r²SCAN + spin-orbit coupling predicts that Sr3FeN3 [Cmcm] has an orbital moments (spins along [0 1 0.09], Fe) of 0.029 μB. r²SCAN+rVV10 predicts that monoclinic CeK3Sb2Te6 [C2/m, No. 12] has an electrons per atom (filled shells, K 3p) of 6.0, a band centre from the valence band top (filled shells, K 3p) of -14.49 eV, an electrons per atom (filled shells, Ce 5d) of 1.8, an electrons per atom (filled shells, Ce 4f) of 1.2, a band centre from the valence band top (filled shells, Ce 4f) of -0.14 eV and an electrons per atom (filled shells, Sb 5s) of 2.0. DFT-r2SCAN predicts that Y6ZrO12 [R-3] has an energy above hull of 76 meV/atom and a cohesive energy of 6.98 eV/atom. r²SCAN+rVV10 gives NdGa2 (0001) deposited on BP (111)B a shortest distance across of 2.19 Å and an interface dipole of -1.35 eV.